tetragonal Al2SbSe4 (space group P4/nnc) by Boltzmann equation in r²SCAN+rVV10 -> relative coherence contribution to the lattice thermal conductivity at 300 K (BTE, r2SCAN) 5.93 %, lattice thermal conductivity anisotropy ratio κ_max/κ_min at 300 K (BTE, r2SCAN) 2.00, lowest principal lattice thermal conductivity at 300 K from the phonon Boltzmann equation with r2SCAN force constants 2.17 W/m-K, r2SCAN BTE mode-averaged phonon linewidth normalized by frequency at 300 K 1.31 %, average lattice thermal conductivity at 300 K from the Boltzmann transport equation with r2SCAN 2.89 W/m-K
monoclinic GeN3P (space group Cc) by r²SCAN with independent particles and HSE06's gap, at long wavelengths -> IPA birefringence Δn(0) in the static limit 0.092, static refractive index in the independent-particle approximation 2.01
triclinic Nb2NiO10S2 (space group P-1) by r²SCAN+DMFT at 600 K with no U on the anions, paramagnetic, at long wavelengths -> long-wavelength refractive index from DMFT 2.07
orthorhombic BaHf2O6Pb(010) surface (space group Imm2) by r2SCAN -> surface energy 1.08 J m-2
Tl2MgF4 (space group I4/mmm) by HSE06 -> theoretical smallest direct band-gap energy E_g,dir 4.70 eV, theoretical electronic band gap E_g with SOC included 4.49 eV
Sc7Ir2Te2 (space group Imm2) by r2SCAN -> shear modulus of elasticity 35 GPa, Young's modulus (Y) 93 GPa
rhombohedral AlPSZn (space group R3m) by HSEsol -> high-frequency dielectric constant 6.26, lowest optical phonon frequency at Γ 62 cm-1, highest optical phonon frequency for q → 0 including the nonanalytic term 507 cm-1
Yb9Sn3O2 (space group P-3m1) by r2SCAN -> ρ_calc 9.73 g/cc, formation energy with respect to competing phases 23 meV per atom, cohesive energy per atom 3.81 eV per atom, density of states at the Fermi level 0.27 per eV per atom
orthorhombic Ba2CuGeSi2 (space group Imm2), spin-orbit: if heavy by r2SCAN -> r2SCAN resistivity of a square wire of width 8 nm at 300 K, including any spin-orbit correction 52.0 micro-ohm cm
tetragonal La2O5S2Zr2 (space group I4/mmm), wavelength: 589 by HSE06 with independent particles -> HSE06 absorption coefficient at 589 nm 0 per μm, ε_∞ (HSE06-IPA) 4.58, Abbe number from the HSE06 band structure 25.7
trigonal HgPSb (space group P3m1) by r2SCAN -> hyperbolic window width ΔE 0.00 eV, CIELAB chroma 7, L* colour parameter 81, CIELAB a* -2, colour coordinate b* -7, plasma energy (minimum over polarisation directions) 4.89 eV
orthorhombic Hf2O7Sr3 (space group Ccce) by HSE06 -> theoretical smallest direct band-gap energy E_g,dir 5.73 eV, theoretical electronic band gap E_g with SOC included 5.69 eV
hexagonal N2Sc3Zn (space group P63/mmc) by r2SCAN -> maximum on-site magnetic moment 0.03 μ_B, saturation magnetic polarisation J_s 0.02 T, absolute spin polarisation at the Fermi level 27 %
rhombohedral N4PtSr8 (space group R-3m) by r²SCAN+rVV10 -> V/N 27.4 Å³ per atom
SrSbSe2F (space group P4/nmm) by r²SCAN+rVV10 -> ΔH_f -1.92 eV per atom
ZnIn2SnO6 (space group R3) by DD-r²SCANH with spin-orbit coupling -> theoretical E_g 3.91 eV
orthorhombic In4IrSr (space group Pmma) by r2SCAN -> V/N 24.2 Å³ per atom
tetragonal Ba2LaNaO12Ti4 (space group I4/mmm) by r2SCAN -> net spin moment 0.00 μB per atom
trigonal O6SiSrTe (space group P312) by r2SCAN -> lattice thermal conductivity along the most conductive direction at 300 K (BTE, r2SCAN) 12.84 W/m-K, κ_L(isotopically pure)/κ_L(natural) − 1 (r2SCAN, 300 K) 1.29 %
cubic MnSc2Se4 (space group Fd-3m) by r2SCAN -> bulk modulus K 64 GPa
triclinic Bi2FeO6 (space group P-1) by r2SCAN -> shear modulus of elasticity 26 GPa, Young's modulus (Y) 66 GPa
Cu2Al2TeSe3 (space group C2) by HSE06 -> theoretical smallest direct band-gap energy E_g,dir 2.09 eV
monoclinic Bi5CsS8 (space group C2/m) by r²SCAN+rVV10 -> shear modulus of elasticity 16 GPa, Young's modulus (Y) 41 GPa
monoclinic Ag2CdSSe3Si(010) surface (space group Pc) by r2SCAN -> surface energy 0.22 J m-2
antiperovskite InNTm3(211) surface by r2SCAN -> vacuum work function 2.97 eV
orthorhombic Al2Ga2O9Sb2 (space group Pbam) by r²SCAN+U -> V/N 12.1 Å³ per atom
orthorhombic BPt8Y2 (space group Amm2) by r2SCAN -> ρ_calc 15.40 g/cc, formation energy with respect to competing phases 32 meV per atom, cohesive energy per atom 6.30 eV per atom, density of states at the Fermi level 0.40 per eV per atom
monoclinic AsCrSe3 (space group C2/m) by r²SCAN+rVV10 -> phonon MFP at 50% of cumulative κ_L at 300 K from the Boltzmann transport equation with r2SCAN 49.6 nm, τ_4ph⁻¹/τ_tot⁻¹ for heat-carrying modes (r2SCAN-BTE, T = 300 K) 4.2 %
tetragonal GaHf2 (space group I4/mcm) by Eliashberg theory (on r²SCAN's linear response, with PBEsol's spin-orbit correction) -> γ (r2SCAN, with SOC correction if any) 10.08 mJ/(mol K²), r2SCAN superconducting critical temperature from the anisotropic Eliashberg equations with any spin–orbit coupling (SOC) correction applied 1.7 K, electron-phonon mass enhancement parameter λ at the r2SCAN level, after any spin-orbit coupling correction 0.55, superconducting critical temperature T_c (isotropic Migdal–Eliashberg, r2SCAN, with any spin–orbit coupling correction) 1.5 K, relative width of the superconducting gap distribution on the Fermi surface in r2SCAN, with any spin-orbit coupling correction 52 %, London magnetic penetration depth of the defect-free crystal (r2SCAN plus any SOC correction) 60 nm
Zr3GeO (space group Cmcm) by a learned potential, harmonic, on a structure that the potential relaxed and DFT didn't -> wavenumber of the lowest-lying q = 0 optical phonon computed with an ML potential (negative for an unstable mode) 117 cm-1, highest Γ-point phonon frequency without LO-TO splitting (machine-learning potential) 464 cm-1, lowest cell-doubling zone-boundary phonon frequency (MLIP, imaginary modes shown as negative) 65 cm-1, most negative phonon frequency (MLIP, 0 if no imaginary modes) 0 cm-1, maximum phonon frequency (machine-learning potential) 466 cm-1, first moment of the normalised phonon DOS from a machine-learned potential 225 cm-1
monoclinic Nb3Rh7 (space group C2/m) by r2SCAN -> phonon contribution to the resistivity at T = 300 K along the best-conducting axis 23.03 micro-ohm cm
rhombohedral ordered GeTe0.5S0.5 (space group R-3m) by r2SCAN -> ΔH_f -0.03 eV per atom